DFT results

Compound; Case; Method; Remark; Result
wurtzite cadmium selenide; selenium-on-cadmium antisite defect (SeCd); DFT-HSE06; -; "(2+/+) charge transition level above the VBM 0.21 eV; (2+/+) charge transition level below the CBM 1.37 eV; (+/0) charge transition level above the VBM 0.44 eV; donor ionization energy (+/0) 1.14 eV"
4H-silicon carbide; silicon-site vacancy paired with the hydrogen interstitial (V_{Si}–H_{i}); DFT-r2SCAN; "v_Si–H_i(+1) can rearrange into a lower defect; v_Si–H_i can rearrange into a lower defect; at or just beyond a band edge in HSE06"; (+/0) charge transition level above the VBM -0.19 eV